First-principles data

At the DFT-HSE06 level, rhombohedral BiRhO3 [R3m] shows a computed minimum vertical gap between the valence and conduction bands of 1.99 eV.
At the r²SCAN+rVV10 level, rhombohedral InMo6S8 [R-3] shows a mass per unit volume of 5.75 g/cm3, an energy relative to competing phases of 15 meV/atom, a cohesive energy (E_coh) of 5.00 eV atom⁻¹ and a Fermi-level density of states of 0.45 per eV per atom.